According to r2SCAN, triclinic CsB3S5 [P1] (+3% uniaxial strain along [100], other dimensions held) has an electron effective mass of 1.19 m₀.

According to r2SCAN, hexagonal Y-Pd-In compound Y6PdIn2 [P-62m] has a mean atomic volume of 28.3 Å³ per atom.

At the MACE-MPA-0 (machine-learned potential) level, tetragonal Co-Ag compound Co8Ag [I4/mmm] shows a lowest zone-centre optic mode frequency (negative when imaginary) of 111.1 1/cm.

At the PBEsol level, tetragonal Y-Ta-Ga compound YTaGa [P4/nmm] shows a density of states within about 0.2 eV of the Fermi energy of 0.755 states/eV per atom, a Voigt–Reuss–Hill shear modulus of 41.51 GPa, a Hill-averaged Young's modulus of 108.7 GPa, an elastic stiffness coefficient c11 of 136.9 GPa, an elastic stiffness coefficient c12 of 115.3 GPa and an elastic stiffness coefficient c13 of 51.91 GPa.